According to DFT-r2SCAN, CaNiO (P4<sub>2</sub>/mmc, No. 131) has a density of 4.415 g/cc, a mean distance to the closest neighbouring atom of 2.020 Å, an a-axis lattice constant of 3.612 Å, a cell length c of 6.618 Å and a mean distance between the oxygen site and the 2 closest atoms of 1.806 Å.

At the rev-vdW-DF2 level, MnO<sub>4</sub> (P2/m, No. 10) (antiferromagnetic order between adjacent (010) planes) shows a density of 3.780 g/cc and a mean distance to the closest neighbouring atom of 1.605 Å.

According to DFT-HSE06, YbI<sub>2</sub> (Pnnm, No. 58) (remark: doubtful: two programs disagree under PBEsol) has a density of 5.732 g/cc and a lattice parameter b of 7.523 Å. Experiment gives YbI2 (hexagonal, P-3m1) a density of 5.8 g/cm³.

At the DFT-HSE06 level, Sr<sub>2</sub>CaB<sub>2</sub>Se<sub>6</sub> (C2/m, No. 12) shows a density of 4.085 g/cc, a mean distance to the closest neighbouring atom of 2.254 Å, an a-axis lattice constant of 11.68 Å, a lattice parameter b of 6.832 Å, a cell length c of 8.191 Å and an angle between the a and c axes of the conventional cell of 117.9 degrees.

At the DFT-PBEsol level, CaSnS<sub>2</sub> (P4/nmm, No. 129) (starting structure Pmn2_1) shows a density of 3.975 g/cc, a mean distance to the closest neighbouring atom of 2.816 Å, an a-axis lattice constant of 4.029 Å, a cell length c of 11.47 Å and a smallest separation between any tin atom and another atom of 2.846 Å.

At the DFT-r2SCAN level, B6NSb5 (Pmm2) shows a density of 5.914 g/cc, a mean distance to the closest neighbouring atom of 2.042 Å, an a-axis lattice constant of 3.617 Å, a lattice parameter b of 10.74 Å, a cell length c of 4.970 Å and a mean distance between the antimony site and the 4 closest atoms of 2.273 Å.

At the DFT-r2SCAN level, Pb<sub>2</sub>MgWO<sub>6</sub> (P2<sub>1</sub>/c, No. 14) shows a density of 9.392 g/cc, a mean distance to the closest neighbouring atom of 2.078 Å, an a-axis lattice constant of 5.672 Å, a lattice parameter b of 5.637 Å, a cell length c of 9.751 Å and an angle between the a and c axes of the conventional cell of 125.4 degrees. Experiment gives Pb2MgWO6 (C2221) a density of 9190 kg/m³.

According to DFT-r2SCAN, ordered SnCdSe<sub>0.5</sub>Te<sub>1.5</sub> (Cmmm, No. 65) has a density of 6.669 g/cc, a mean distance to the closest neighbouring atom of 3.033 Å, an a-axis lattice constant of 8.623 Å, a lattice parameter b of 12.36 Å, a cell length c of 4.318 Å and a mean distance between the cadmium site and the 6 closest atoms of 3.064 Å.